Calculated properties

## monoclinic Ga6Te2Se3S [No. 8]
SCAN+rVV10 results
remark: doubtful: it includes the strain energy of another functional's geometry
energy of formation: -0.5 eV per atom

## orthorhombic Nb5Mo(010) surface [No. 65], 6.8 Å film
r²SCAN results
remark: doubtful: it includes the strain energy of another functional's geometry
surface energy: 2.3 J/m²

## pseudo-scheelite CsO4I
PBEsol results
calculated band gap: 2.6 eV

## α-MoB2, point defect Ta_Mo, 1 in 8
vdW-DF-cx results
density of states within about 0.4 eV of the Fermi level: 0.476 states/eV per atom

## tetragonal Pd2OCl2 [No. 141]
MACE-MPA-0 (machine-learned potential) results
energy of formation: -0.6 eV per atom

## Mg5Zn3Se8 [Cmm2]
DD-r2SCANH results
calculated widest gap near the Fermi level: 3.639 eV
calculated gap between filled and empty levels: 3.639 eV

## Yb2MnSe4 [Fd-3m], neutral Mn-on-Yb antisite, 28-atom cell
EV93 results
remark: 4f moments left out
density of states within about 0.4 eV of the Fermi level: 0.100 states/eV per atom
spin polarisation near the Fermi level: 97.47 %
net spin moment of the cell: 24 μB
largest spin moment on one atom: 4.251 μB

## orthorhombic ordered GeS0.5Se0.5 [No. 26], two-dimensional (2D) nanosheet, 1 layer
rev-vdW-DF2 results
energy of formation: -0.2 eV per atom

## orthorhombic MoCoGe(001) surface [No. 62], 6.9 Å film
r2SCAN+rVV10 results
work function: 4.5 eV

## trigonal InGeGaTe3 [No. 156], point defect Si_Ga, 1 in 4
r²SCAN results
lattice constant a: 4.279 Å
lattice constant c: 10.32 Å
mean distance from the doped site to its 6 nearest neighbours: 2.932 Å
change in volume per atom: -0.221 %

## Pd4CuIn [C2/m], Zn substituting for Pd (next to 2 Cu, 3 In and 7 Pd), 1 in 24
PBEsol results
substitution energy: -0.4 eV

## trigonal Ba3RuFe2O9 [No. 164]
PBEsol results
bulk modulus: 158 GPa

## orthorhombic CsK5S6 [No. 38]
HSE06 results
calculated band gap: 2.6 eV

## hexagonal Mg6RhBi2(10-10) surface [No. 189], 14.0 Å film
r2SCAN+SOC results
remark: doubtful: it includes the strain energy of another functional's geometry
surface energy: 0.4 J/m²

## rhombohedral HfZr2NbN4(11-20) surface [No. 160], 4.8 Å film
r²SCAN results
density of states within about 0.2 eV of the Fermi level: 0.484 states/eV per atom

## orthorhombic HfO2(110) surface [No. 29], 7.2 Å film
LDA results
remark: doubtful: it includes the strain energy of another functional's geometry
surface energy: 1.9 J/m²

## triclinic Ag3SbF12 [No. 2], neutral point defect Va_F (site 4 of 6), 32-atom cell, from the pure elements
SevenNet-0+D3(BJ) (machine-learned potential) results
defect formation energy: 1.4 eV

## orthorhombic Cu2SnS3(010) surface [No. 44], 5.7 Å film
HSE06 results
remark: doubtful: it includes the strain energy of another functional's geometry
surface energy: 0.3 J/m²

## orthorhombic Ta3MoSi2(110) surface [No. 42], 6.5 Å film
PET-OMat-S (machine-learned potential) results
surface energy: 2.4 J/m²

## orthorhombic ordered Hf0.5Ti0.5Si2(110) surface [No. 22], 8.4 Å film
r²SCAN results
work function: 4.1 eV

## monoclinic Ag2HgSnS2Se2 [No. 5], point defect Br_S, 1 in 8
HSE06 results
calculated widest gap near the Fermi level: 0.440 eV
calculated gap between filled and empty levels: 0.000 eV

## ScHfPt4Si2 [Amm2], neutral Si-on-Pt antisite (site 1 of 2), 32-atom cell
PBEsol results
density of states within about 0.4 eV of the Fermi level: 0.371 states/eV per atom

## MoPt5, slab model of the (010) surface, about 12 Å thick, with Ir for the outermost Pt
PBEsol results
work function: 5.3 eV

## tetragonal Ir3Pt [No. 123], neutral point defect Va_Ir (next to 12 Ir), 48-atom cell, Ir-rich
TM results
remark: doubtful: it includes the strain energy of another functional's geometry
defect formation energy: 2.3 eV